crystal & symmetry & method & DOS within ~0.4 eV of E$_{F}$ [states/eV per atom] \\
\hline
Nb$_{5}$Ir$_{7}$ & #25 & vdW-DF-C09 & 0.808 \\